DFT results

formula  symmetry  theory  density [g/cm³]  energy above competing phases [meV/atom]  states at Fermi level [per eV per atom]
CoErB  Pnma, #62  r2SCAN meta-GGA  9.29  100  0.59